DFT results

La4Ni3Sb8 (I-42m); r²SCAN+rVV10; principal EFG component Vzz at the La site: -3.13 ×10²¹ V/m²; EFG asymmetry parameter η at the La site: 0.17; absolute value of the nuclear quadrupole coupling constant of lanthanum: 15.6 MHz; La NQR frequency ν_NQR (highest line): 3.33 MHz
RhAlCdS4 (P4122, no. 91); r2SCAN; principal EFG component Vzz at the Cd site: -0.95 ×10²¹ V/m²; EFG asymmetry parameter η at the Cd site: 0.73; principal EFG component Vzz at the Al site: -0.98 ×10²¹ V/m²; EFG asymmetry parameter η at the Al site: 0.02; absolute value of the nuclear quadrupole coupling constant of aluminum: 3.48 MHz; Al NQR frequency ν_NQR (highest line): 1.04 MHz